Computed values

TaPd2/H-terminated diamond(110) Schottky junction
functional: r2SCAN meta-GGA
interface energy E_int: 0.89 J/m²

PdGa/diamond(111) Schottky junction
functional: r2SCAN meta-GGA
interface energy E_int: 3.96 J/m²